Simulation summary

Zr$_{2}$Ti$_{2}$Mg$_{3}$Cd (I4mm) / DFT-PBEsol / density of states within about 0.4 eV of the Fermi level: 0.754 states/eV per atom
rutile OsO$_{2}$ / revPBE / density of states within about 0.4 eV of the Fermi level: 0.547 states/eV per atom
Ge$_{2}$SiC (P3m1), neutral vacancy on the C sublattice, 36-atom simulation cell / DFT-PBEsol / density of states within about 0.4 eV of the Fermi level: 0.163 states/eV per atom
TaNb3C4 (Pmm2), Mo substituting for Ta, 1 in 4 / DFT-PBEsol / density of states within about 0.4 eV of the Fermi level: 0.234 states/eV per atom
Zr$_{4}$CN$_{3}$ (Pm$\bar{3}$m) / rSCAN / density of states within about 0.4 eV of the Fermi level: 0.281 states/eV per atom
Hf3InN4 (Pm-3m), neutral N vacancy (next to 6 Hf), 32-atom cell / DFT-PBE / density of states within about 0.4 eV of the Fermi level: 0.283 states/eV per atom
B1 HfC / DFT-PBEsol / density of states within about 0.4 eV of the Fermi level: 0.150 states/eV per atom
Ge$_{3}$Si$_{7}$C$_{2}$ (Cm) / PBEsol+D3(BJ) / density of states within about 0.4 eV of the Fermi level: 0.080 states/eV per atom
ThGeSe (I4/mmm), substitutional Ga impurity at the Ge site, 1 of 10 replaced / DFT-PBEsol (remark: doubtful) / density of states within about 0.4 eV of the Fermi level: 0.297 states/eV per atom
SnGe$_{3}$ (R3m) / PBE+D3(BJ) / density of states within about 0.4 eV of the Fermi level: 0.078 states/eV per atom
HfTiSe4 (P-3m1), neutral Hf interstitial, 24-atom cell / rev-vdW-DF2 / density of states within about 0.4 eV of the Fermi level: 0.414 states/eV per atom
Si$_{2}$CGe (Pm), neutral vacancy on the Ge sublattice (site 2 of 2), 32-atom simulation cell / DFT-r2SCAN / density of states within about 0.4 eV of the Fermi level: 0.177 states/eV per atom
K2RuMoO6 (P4/mmm), neutral H interstitial, 30-atom cell / DFT-PBE / density of states within about 0.4 eV of the Fermi level: 0.318 states/eV per atom
RuCuAl4 (R-3m) / LAK / density of states within about 0.4 eV of the Fermi level: 0.363 states/eV per atom
Hf$_{3}$Nb$_{2}$Ga$_{3}$ (P6$_{3}$/mcm), neutral Hf on the Nb site, 32-atom simulation cell / DFT (LDA) / density of states within about 0.4 eV of the Fermi level: 0.578 states/eV per atom
Sr$_{5}$CaNb$_{2}$O$_{8}$ (I4/mmm) / DFT-PBEsol / density of states within about 0.4 eV of the Fermi level: 0.458 states/eV per atom
SrAg2Si2 (I4/mmm), neutral Ag-on-Si antisite, 25-atom cell / DFT-r2SCAN / density of states within about 0.4 eV of the Fermi level: 0.311 states/eV per atom
Ga$_{4}$Sb$_{3}$P (P$\bar{4}$3m), substitutional Sn impurity at the Sb site, Sn doping level: 16.7% / DFT-PBEsol / density of states within about 0.4 eV of the Fermi level: 0.190 states/eV per atom
γ-brass Au$_{5}$Cd$_{8}$, substitutional Zn impurity at the Au site (13-fold site), 1 of 10 replaced / DFT-r2SCAN (remark: doubtful) / density of states within about 0.4 eV of the Fermi level: 0.154 states/eV per atom
HfMoAs$_{2}$ (Imm2), neutral vacancy on the As sublattice (next to 4 Hf and 2 Mo), 36-atom simulation cell / DFT-r2SCAN / density of states within about 0.4 eV of the Fermi level: 0.308 states/eV per atom
Li$_{4}$Fe$_{4}$P$_{2}$SbAs (I4mm) / DFT-PBEsol (remark: doubtful: the average over energy may be far from the value at the Fermi level itself, and can even change the other way) / density of states within about 0.4 eV of the Fermi level: 0.569 states/eV per atom
HfTaC$_{2}$ (R$\bar{3}$m), substitutional Sc impurity at the Ta site, Sc doping level: 25% / DFT-PBE / density of states within about 0.4 eV of the Fermi level: 0.208 states/eV per atom
WGeSi (Cmmm), neutral Si on the W site (next to 4 Ge and 6 Si), 36-atom simulation cell / DFT-PBEsol / density of states within about 0.4 eV of the Fermi level: 0.275 states/eV per atom
Sc$_{3}$InN (P4/mmm), substitutional O impurity at the N site, 16.7% O doping, -0.5% biaxial strain in the (001) plane / DFT-PBE / density of states within about 0.4 eV of the Fermi level: 0.494 states/eV per atom
WTiO$_{4}$ (Cm), substitutional Nb impurity at the W site (site 1 of 2), Nb doping level: 25% / PBE+rVV10L / density of states within about 0.4 eV of the Fermi level: 0.266 states/eV per atom
SnCuO$_{2}$ (P4mm) / PBE+rVV10L (remark: doubtful) / density of states within about 0.4 eV of the Fermi level: 0.413 states/eV per atom
PtNiGe$_{2}$ (Pmn2$_{1}$) / DFT-PBEsol / density of states within about 0.4 eV of the Fermi level: 0.319 states/eV per atom
Ti$_{2}$CSn MAX phase (P6$_{3}$/mmc), substitutional Sb impurity at the Sn site, +1.6% biaxial strain in the (0001) plane (indexed on the ordered cell), 1 in 8 / optB86b-vdW / density of states within about 0.4 eV of the Fermi level: 0.517 states/eV per atom
Hf$_{2}$SSe$_{2}$Te (P3m1) / optB88-vdW (remark: doubtful) / density of states within about 0.4 eV of the Fermi level: 0.154 states/eV per atom
Ta$_{2}$VCN$_{2}$ (P3m1) / DFT-PBE / density of states within about 0.4 eV of the Fermi level: 0.460 states/eV per atom
CdSnSb$_{2}$ (R3m), substitutional P impurity at the Sb site (next to 1 Cd and 3 Sn), 1 of 14 replaced / PBE+D3 / density of states within about 0.4 eV of the Fermi level: 0.265 states/eV per atom
MoAl12 (Im-3) / DFT-r2SCAN / density of states within about 0.4 eV of the Fermi level: 0.306 states/eV per atom